DFT results

tantalum vanadium silicide (Ta2V3Si) [#194], (21-30) surface
functional: r2SCAN
work function: 3.94 eV

Sc2B2Se [#166], (0001) surface
functional: r2SCAN
work function: 5.25 eV

Ca2AuIn8 [P4/mmm], (112) surface
functional: r2SCAN
work function: 3.78 eV

titanium tantalum nitride (TiTa3N4) [#187], (11-20) surface
functional: PBEsol
work function: 4.62 eV

Sn4As3Se [#139], (101) surface
functional: r2SCAN
work function: 4.48 eV

ordered LiIn0.5Al0.5 [#166], (11-20) surface
functional: r2SCAN
work function: 4.05 eV

Li-Mg-Ag compound LiMg2Ag [#225], (331) surface
functional: r2SCAN
work function: 3.52 eV

Ti2NTe2 [#139], (001) surface
functional: r²SCAN+D4
work function: 4.91 eV

Rh-Bi compound RhBi3 [#62], (001) surface
functional: r²SCAN+rVV10
work function: 3.94 eV

Rh-Ga compound Rh2Ga9 [#87], (101) surface
functional: r2SCAN
work function: 4.43 eV

KHg [P-1], (001) surface
functional: r2SCAN
work function: 1.97 eV

Ta-Cu-Zn compound Ta2CuZn3 [#194], (21-30) surface
functional: r2SCAN
work function: 4.34 eV